First-principles data

With r2SCAN+rVV10, we obtain for La in place of Ba at the 180° domain wall on (100) in tetragonal BaTiO3 (with a and b clamped to SrTiO3, charge +1, defect at (0, 0, 0) of the non-polar parent's cell, one defect per 65 Å² of wall, wall moving held flat) (remark: not checked against measurements; the defect partly reverses its neighbours; uncorrected for its images' field, which can attract the wall) a barrier for the wall to step through the defect (easier direction) of 0.203 eV, a barrier for the wall to step through the defect (harder direction) of 0.289 eV, a highest overall climb for the wall to pass the defect (easier direction) of 0.297 eV and a highest overall climb for the wall to pass the defect (harder direction) of 0.297 eV. With ωB97M-V/SMD//B3LYP-D4, we obtain for the conversion of H$_2$O$_2$ and Si$_2$H$_6$ to H$_2$O and SiH$_3$(OSiH$_3$) in an aqueous medium (undissociated species, c = 1 mol/L, pure H2O as implicit solvent only) (remark: checked against only a few measurements) a Gibbs energy of reaction at 25 °C of -502.7 kJ/mol and an electronic energy of reaction of -517.6 kJ/mol. With ωB97M(2)//PBE0-D3(BJ), we obtain for the gas-phase reaction ZrI(OMe)3 → ZrI(OMe)2 + OMe (remark: not checked against measurements) a bond dissociation enthalpy at 298 K of 475.8 kJ/mol. Calculations on an isolated neutral Ne–Tc atom pair (lowest state identified, atoms colliding head-on, vs. initial relative kinetic energy) with scalar-relativistic ωB97M-V (remark: not checked against measurements) yield a distance of closest approach (at 1 eV) of 2.086 Å, a distance of closest approach (at 3 eV) of 1.779 Å, a distance of closest approach (at 10 eV) of 1.461 Å, a distance of closest approach (at 30 eV) of 1.201 Å, a distance of closest approach (at 100 eV) of 0.909 Å and a distance of closest approach (at 300 eV) of 0.680 Å. With r²SCAN, we obtain for an In atom (bonded to 6 O; 2.47 Å from the defect) at interstitial H (charge -1; as a hydroxyl; nearest metals Zn at 2.3 Å, In at 2.5 Å, In at 2.6 Å, In at 2.8 Å and In at 2.8 Å) in indium zinc oxide (amorphous, 1 In per 1 Zn) (remark: not checked against measurements; a learned potential made the glass; metals trap two of the electrons, and in HSE06 such forms are almost never as stable as charge +1; includes a lasting rearrangement of the glass; without the cell's charged background, about 0.2 eV higher per unit of positive charge; with the core hole its sign may differ) an initial-state In 1s binding-energy shift (relative to its element's mean in the defect-free film) of 0.23 eV and an initial-state In 1s binding-energy shift (relative to the same atom without the defect) of 0.19 eV. With r2SCAN-D4//ωB97X-D3(BJ), we obtain for the gas-phase dissociative ionization e⁻ + Zr(MeCp)2Me(OMe) → Zr(MeCp)Me(OMe)⁺ + MeCp + 2 e⁻ (remark: not checked against measurements) a thermochemical threshold energy at 0 K of 9.41 eV. With r2SCAN with HSE06 band edges, we obtain for an interstitial ruthenium atom in monoclinic hafnium(IV) oxide in #14 (at the chemical-potential limit giving the lowest formation energy, Δμ(Ru) = 0 eV (elemental reference)) (remark: a lower state may be missing; an unsure finite-size correction; not checked against measurements) a formation energy with Fermi level at valence band top (charge +5) of -4.07 eV, a formation energy with Fermi level at valence band top (charge +4) of -4.06 eV and a formation energy with Fermi level at valence band top (charge +3) of -3.00 eV. With r2SCAN+rVV10, we obtain for the reaction N-SiH3* + N → N-SiH2* + NH (hydrogen abstraction by a radical; following N-H* + SiH3(NiPr2) → N-SiH3* + HNiPr2; the grafted Si is bonded to one NH of the surface) on β-Si3N4(0001) with 6.0 NH2 and 6.0 NH per nm² (1.50 nm² cell) (remark: charges from the smooth valence density) a Bader charge of the reacting Si atom at the transition state of 2.35 e, a Bader charge of the reacting H atom at the transition state of -0.09 e and a Bader charge of the reacting N atom at the transition state of -0.26 e. With ωB97M-V/SMD//B3LYP-D4, we obtain for the fourth transition state in the aqueous cleavage of the Si-N bond of Si(NH2)2F-NHSiH3 (a cluster model of silicon nitride) by H3PO4 (3 further explicit waters, etchant at 1 mol/L, associative path; at this point: 3 H transfers) a Si-N Wiberg bond order (bond to the leaving group) of 0.63, an intrinsic atomic orbital charge on the central Si of 1.79 e and an intrinsic atomic orbital charge on the leaving N of -1.14 e. Calculations on CsCl-type LaTl in #221 (geometry optimized at the r²SCAN level) with LAK + Boltzmann transport with a constant mean free path (remark: not checked against measurements) yield a transverse orbital magnetoresistance Δρ/ρ (averaged over three axes, with field times mean free path at 100 T nm) of 0.62 %, a transverse orbital magnetoresistance Δρ/ρ (averaged over three axes, with field times mean free path at 1000 T nm) of 27 %, a longitudinal orbital magnetoresistance Δρ/ρ (averaged over three axes, with field times mean free path at 100 T nm) of 0.24 % and a longitudinal orbital magnetoresistance Δρ/ρ (averaged over three axes, with field times mean free path at 1000 T nm) of 7.5 %. With LC-ωPBE-D3(BJ)/SMD//B3LYP-D4, we obtain for the aqueous cleavage of the Si-N bond of Si(NH2)F2-NHSiH3 (a cluster model of silicon nitride) by H3PO4 (3 further explicit waters, etchant at 1 mol/L, associative path) (remark: this method missed its lab check; the change with temperature is unreliable; probably overstates the barrier, as another protonated group would leave first; ωB97M-V's Si-N barriers are far below those from measured etch rates) a log10 of the Eyring rate per bond in s⁻¹ (80 °C, 1 mol/L of etchant) of 6.2 and a log10 of the Eyring rate per bond in s⁻¹ (160 °C, 1 mol/L of etchant) of 5.5. Calculations on the O-site F dopant in amorphous InGaZnO (In/Ga/Zn = 2/1/2) (O site originally coordinated by Zn (2.01 Å) and three In (2.08, 2.19, 2.24 Å), E$_F$ at the CBM, referenced to ½F$_2$ and ½O$_2$) with HSE06 (relaxed in HSE06) (remark: a learned potential made the glass; not checked against measurements; one site in one model) yield a formation energy (charge +1) of -0.53 eV. With DD-r2SCAN, we obtain for an oxygen–vacancy defect pair (O$_{C}$–V$_{Si}$) in 4H-carborundum (ground-state configuration in each charge state) (remark: not checked against measurements) a lowest principal value of the elastic dipole (positive if it expands the crystal) (charge 0) of -5.5 eV, a middle principal value of the elastic dipole (positive if it expands the crystal) (charge 0) of -4.0 eV and a highest principal value of the elastic dipole (positive if it expands the crystal) (charge 0) of 5.7 eV. With RPBE, we obtain for Pd/Pt(110) (single adatom) (remark: the same calculation in r2SCAN+rVV10 missed its lab check on barriers) a hopping diffusion barrier in the easiest direction of 0.630 eV, a hopping diffusion barrier in the second easiest direction of 1.112 eV and a barrier for exchange with a surface atom of 0.805 eV. With transition-state theory on optB88-vdW//r2SCAN+rVV10, we obtain for the reaction Hf(NMe2)4 → Hf(NMe2)3* + NMe2* (Hf(NMe2)4 = tetrakis(dimethylamido)hafnium) at a full inhibitor layer of 3-hexyne (bound by hexyne → C6H9* + H*; 2.6 per nm²) on bare C54-TiSi2(001) (1.57 nm² cell, gas at 10 Pa) (remark: not checked against measurements; the slab has a lower form; with estimated vibrations) a log10 of the rate constant of the reaction from the adsorbed state in s⁻¹ (250 °C) of -16.6. With ωB97X-D3(BJ), we obtain for gaseous SiCl(NHMe) (name: chloro(methylamido)silicon) a Hirshfeld charge on the Si atom of 0.22 e, a Hirshfeld charge on the Cl atom of -0.18 e and a Hirshfeld charge on the methylamido ligand of -0.04 e.